Computed values

| crystal | symmetry | system | theory | remark | result | expt. |
|---|---|---|---|---|---|---|
| InAlSb₂ | P3m1 | - | DFT (LDA) | - | formation energy from the elements -0.11 eV/atom | - |
| HfSiC₂ | P3m1 | - | MACE-MPA-0 (machine-learned potential) | doubtful: it relaxed to a cell whose proportions differ from the given one's by over 8% | bulk modulus B 162 GPa | - |
| TiAl | Cmmm | - | rev-vdW-DF2 | - | atomic volume 16.1 Å3/atom | - |
| LiCaSn₂ | F4̄3m | - | MACE-MPA-0 (machine-learned potential) | - | lowest zone-center optical phonon frequency (negative if imaginary) 54.61 1/cm | - |
| Cd₂SSe | P3m1 | - | DFT-PBE | - | formation energy from the elements -0.64 eV/atom | - |
| K2NiF4-type Ba2RuO4 | I4/mmm | +2% uniaxial strain along [100] | MACE-MPA-0 (machine-learned potential) | - | E(ε) − E(0) 1.743 meV per atom; uniaxial stress (+ tensile, − compressive) 1.742 GPa | - |
| Sb₂O₅ | P2₁/c | external pressure of 10 GPa | DFT-r2SCAN | - | unit-cell parameter a 9.514 Å; lattice constant b 4.799 Å; unit-cell parameter c 7.063 Å; crystallographic density Dx 7.103 g/cm³; average nearest-neighbor distance 1.921 Å; shortest Sb nearest-neighbour distance 1.871 Å | Sb2O5 (C2/c) at ambient pressure: density 6.7 g/cm³ |
| Hg | I4/mmm | - | DFT-PBE | - | density of states within about 0.4 eV of the Fermi energy 0.199 states/eV per atom; relative energy E_rel (reference: P6/mmm structure) -1.65 meV per atom | - |